{"formula": "Sc4RhPt3", "sg": "#229", "case": "spin-orbit: if heavy", "xc": "the Boltzmann equation for a metal (r²SCAN, scaled by Ziman's formula, with PBEsol's spin-orbit correction)", "phonon-limited resistivity at 77 K from the Ziman formula (r2SCAN, including any spin-orbit correction) [uOhm cm]": 3.44}
{"formula": "CsTi4Ge4Te4", "sg": "#65", "case": "spin-orbit: if heavy", "xc": "the Boltzmann equation for a metal (r²SCAN, scaled by Ziman's formula, with PBEsol's spin-orbit correction)", "phonon-limited resistivity at 77 K from the Ziman formula (r2SCAN, including any spin-orbit correction) [uOhm cm]": 3.64}
{"formula": "ScTaCN", "sg": "#123", "case": "spin-orbit: if heavy", "xc": "the Boltzmann equation for a metal (r²SCAN, scaled by Ziman's formula, with PBEsol's spin-orbit correction)", "phonon-limited resistivity at 77 K from the Ziman formula (r2SCAN, including any spin-orbit correction) [uOhm cm]": 1.94}
{"formula": "RhIr2Sn3", "sg": "Amm2", "case": "spin-orbit: if heavy", "xc": "the Boltzmann equation for a metal (r²SCAN, scaled by Ziman's formula, with PBEsol's spin-orbit correction)", "phonon-limited resistivity at 77 K from the Ziman formula (r2SCAN, including any spin-orbit correction) [uOhm cm]": 1.25}